First-principles data

crystal  space group  system  method  remark  result
NiCu3  R-3m  (11-20) surface, 3.7 Å film  r2SCAN meta-GGA  doubtful: it includes the strain energy of another functional's geometry  E_surf 2.1 J/m2
ZrSn2PtSe8  P2/m  sheet, 2 layers  r2SCAN+D3(BJ)  -  cleavage energy 0.3 J/m2